Simulation summary

[HSE06 on r2SCAN geometries] amorphous InGaZnO4, In atom (neighbours O at 2.03, 2.13, 2.18 and 2.20 Å; nearest metal Zn at 3.03 Å; 1.82 Å from the defect) with the most spin in its sphere at an O vacancy (charge +1; the missing O was bonded to 2 In, 1 Ga and 1 Zn; nearest metals In at 1.8 Å, In at 2.1 Å, Ga at 2.1 Å, Zn at 2.7 Å and In at 3.1 Å) (remark: a learned potential made the glass): net s spin on the atom (in its PAW sphere) = 0.093 electrons, net p spin on the atom (in its PAW sphere) = 0.065 electrons, net d spin on the atom (in its PAW sphere) = 0.009 electrons